Computed values

| Compound | Symmetry | System | Method | Remark | Result |
|---|---|---|---|---|---|
| Bi7Sb | R3m | -1% uniaxial strain along [0001] | BLYP | doubtful: it relaxed to a cell whose proportions differ from the given one's by over 8% | E_strain 0.078 meV atom⁻¹; axial stress under uniaxial loading (tensile positive) -0.071 GPa |
| ScCu₂InO₄ | No. 12 | +3.6% biaxial strain in the (100) plane, other dimensions held | PBE+U | - | E_strain 25.32 meV atom⁻¹; average in-plane stress (σxx + σyy)/2 (tensile > 0) 7.540 GPa |
| GeBi2Te4 | R3m | +3% biaxial strain in the (0001) plane | GFN1-xTB (tight binding) | - | E_strain 8.551 meV atom⁻¹; average in-plane stress (σxx + σyy)/2 (tensile > 0) 1.571 GPa |
| HfTiN₂ | No. 156 | -0.5% uniaxial strain along [1-100] | MACE-MPA-0 (machine-learned potential) | - | E_strain 0.295 meV atom⁻¹; axial stress under uniaxial loading (tensile positive) -1.769 GPa |